DFT results

Q: What does RPBE ΔSCF on r²SCAN+rVV10 geometries give for a Cl atom (bonded to Ta of the surface; one of 3 alike) of reacted SnCl4 (split into Cl2Sn (on Ta) and 2 × Cl (on Ta)) on distorted cubic TaN(100) without adsorbates (adsorbate coverage of 0.65 per nm²) (remark: not checked against measurements; the thin slab distorts; the surface is metastable, as it has a lower form; the slab is probably too thin, so it may be 0.4 eV off; other products may be lower)?
A: The core-level Cl 2p3/2 binding-energy shift (relative to Cl bonded to Sn in gaseous SnCl4, after adding the adsorbate-free surface's work function) is -4.41 eV.

Q: What does r²SCAN give for an O atom (bonded to 3 Ga and 1 Zn; to 3 Ga without the defect; 3.33 Å from the defect) at an O vacancy (charge 0; the missing O was bonded to 3 Ga; nearest metals Ga at 1.2 Å, Ga at 1.7 Å, Ga at 2.6 Å, Ga at 3.1 Å and Ga at 3.1 Å) in amorphous Ga-Zn mixed oxide with a molar Ga-to-Zn ratio of 5:1 (remark: such values missed their lab check; a learned potential made the glass; includes a lasting rearrangement of the glass; the sign means little, as η is near 1)?
A: The quadrupole coupling C_Q of ¹⁷O is -3.71 MHz and the field-gradient asymmetry η is 0.90.